Simulation summary

Formula	Case	Method	Result
reactant complex of the gas-phase protolysis Ti(N(CH3)2)3Cp + CH3OH → Ti(N(CH3)2)3(CH3O) + CpH	singlet state	ωB97X-D3(BJ)	H-C distance (bond that the reaction forms) 2.85 Å; H-C Mayer bond order (bond that the reaction forms) 0.00
the transition state of the gas-phase silylation Pt(CH3)3Cp + SiH4 → Pt(SiH3)(CH3)2Cp + CH4	singlet path, step 1 of 2	ωB97X-D3(BJ)	H-C distance (bond that the reaction forms) 2.35 Å; H-C Mayer bond order (bond that the reaction forms) 0.05
product complex of the gas-phase silylation YCp3 + SiH4 → Y(SiH3)Cp2 + CpH	singlet state	ωB97X-D3(BJ)	H-C distance (bond that the reaction forms) 1.10 Å; H-C Mayer bond order (bond that the reaction forms) 0.91
the transition state of the gas-phase protolysis Ga(CH3)2(NH2) + NH3 → Ga(CH3)(NH2)2 + CH4	singlet path	ωB97X-D3(BJ)	H-C distance (forming bond) 1.43 Å; H-C Mayer bond order (forming bond) 0.46
pre-reactive complex for the protonolysis reaction Ta(CH3)2Cl3 + HCl → Ta(CH3)Cl4 + CH4 in the gas phase	singlet state	ωB97X-D3(BJ)	H-C distance (bond that the reaction forms) 3.42 Å; H-C Mayer bond order (bond that the reaction forms) 0.00
gas-phase protonolysis TS for GaH2(C2H5) + H2 → GaH3 + C2H6	on the singlet potential energy surface	ωB97X-D3(BJ)	H-C distance (forming bond) 1.51 Å; H-C Mayer bond order (forming bond) 0.28
the transition state of the gas-phase protolysis Al(CH3CH(CH3)O)(CH3)Cl + HCl → Al(CH3CH(CH3)O)Cl2 + CH4	singlet path	ωB97X-D3(BJ)	H-C distance (forming bond) 1.64 Å; H-C Mayer bond order (forming bond) 0.22
the product complex of the gas-phase protolysis Pt(CH3)3Cp + HCOOH → Pt(HCOO)(CH3)3 + CpH	singlet	ωB97X-D3(BJ)	H-C distance (bond that the reaction forms) 1.10 Å; H-C Mayer bond order (bond that the reaction forms) 0.92
transition state of the gas-phase protolysis NbCp(CO)4 + HI → NbI(CO)4 + CpH	on the singlet potential energy surface	ωB97X-D3(BJ)	H-C distance (forming bond) 1.27 Å; H-C Mayer bond order (forming bond) 0.53
Co(CH2CHCH2)(CO)3 + SiHCl3 → Co(SiCl3)(CO)3 + CH3CHCH2 (silylation, gas phase)	-	ωB97X-D3(BJ)	H-C distance (new bond in the second product) 1.10 Å; H-C Mayer bond order (new bond in the second product) 0.96
gas-phase protonolysis TS for In(CH3)2(NH2) + NH3 → In(CH3)(NH2)2 + CH4	on the singlet potential energy surface	ωB97X-D3(BJ)	H-C distance (forming bond) 1.44 Å; H-C Mayer bond order (forming bond) 0.48
the transition state of the gas-phase protolysis Pt(MeCp)(CH3)I2 + HI → Pt(MeCp)I3 + CH4	singlet path	ωB97X-D3(BJ)	H-C distance (forming bond) 1.33 Å; H-C Mayer bond order (forming bond) 0.44
transition state of the gas-phase protolysis Al(CH3CH(CH3)O)(CH3)2 + HI → Al(CH3CH(CH3)O)(CH3)I + CH4	on the singlet potential energy surface	ωB97X-D3(BJ)	H-C distance (forming bond) 1.70 Å; H-C Mayer bond order (forming bond) 0.17
gas-phase protonolysis TS for Al(C2H5)2F + HF → Al(C2H5)F2 + C2H6	on the singlet potential energy surface	ωB97X-D3(BJ)	H-C distance (forming bond) 1.66 Å; H-C Mayer bond order (forming bond) 0.22
product complex of the gas-phase protolysis Ni(CH2CHCH2)Cp + CH3CH2OH → Ni(CH3CH2O)Cp + CH3CHCH2	singlet state	ωB97X-D3(BJ)	H-C distance (bond that the reaction forms) 1.10 Å; H-C Mayer bond order (bond that the reaction forms) 0.96
the transition state of the gas-phase silylation Mo(CH2CHCH2)4 + SiH4 → Mo(CH2CHCH2)3(SiH3) + CH3CHCH2	singlet path	ωB97X-D3(BJ)	H-C distance (forming bond) 1.68 Å; H-C Mayer bond order (forming bond) 0.18